Simulation summary

formula  space group  method  Rb₂NaLiTe₂–Rb₂AgLiTe₂ mixing energy (P4̄m2 endmembers as reference) [meV atom⁻¹]
Rb4NaAgLi2Te4  I-42m  HSE06 hybrid DFT  2.178